DFT results

With RPBE on rescaled r2SCAN geometries, we obtain for the Mn_Al–C_Ni pair with C off-center in nickel monoaluminide in Pm-3m (CsCl prototype, 108 atoms in the defect-free supercell) (remark: not checked against measurements; the lone C has another site of nearly the same energy; may include binding to the vacancy beside C; only an order of magnitude, with no vibrational entropy) an equilibrium log₁₀[c_pair/(c_1 c_2)] in dilute solution at 100 °C (c_1 and c_2 for unpaired atoms, all concentrations per host atom) of 10.1 and an equilibrium log₁₀[c_pair/(c_1 c_2)] in dilute solution at 400 °C (c_1 and c_2 for unpaired atoms, all concentrations per host atom) of 6.0.
Calculations on a substitutional Rh impurity at the Co site (Rh(Co)) in cobalt disilicide in Fm-3m with r2SCAN (remark: not checked against measurements) yield a solution energy of Rh relative to bulk Rh and bulk Co of -0.20 eV.
With r2SCAN, we obtain for an O atom (bonded to 2 In and 2 Ga; to 1 In and 2 Ga without the defect; 3.91 Å from the defect) at an O vacancy holding one H (charge -1; as H on metal; the missing O was bonded to 1 In and 2 Ga; nearest metals Ga at 2.0 Å, Ga at 2.2 Å, In at 2.3 Å, In at 2.8 Å and In at 3.5 Å) in non-crystalline In-Ga oxide of metal composition In:Ga = 1:1 (remark: such values missed their lab check; a learned potential made the glass; metals trap two of the electrons, and in HSE06 such forms are almost never as stable as charge +1; includes a lasting rearrangement of the glass) a C_Q(¹⁷O) of 3.22 MHz and an asymmetry parameter of the nuclear quadrupole interaction of 0.52.
With DD-r2SCAN, we obtain for the Co–Zn complex (Co(i)–Zn(Si)) in c-silicon (total magnetic moment 0 μB for q = +1 and 1 μB for q = 0) (remark: may be a broken-symmetry spin state; the spin is unsure; the carrier changes its orbital on the way; from an extrapolated curve; such barriers missed their lab check, and real ones can be far lower) a ΔE_b for hole capture, q = 0 (classical, from potential energy curves along the configuration coordinate) of 0.00 eV and a ΔE_b for h⁺ capture (Marcus), initial charge state 0 of 0.00 eV.